DFT results

Q: What does PBEsol give for Y2ScNiCu2Al3 (#38)?
A: The N(E) within ~0.4 eV of EF is 0.738 states/eV per atom.